Computed values

HfZrO4 in Pmn21, -1.5% uniaxial strain along [100]; HSE; calculated electronic band gap 4.48 eV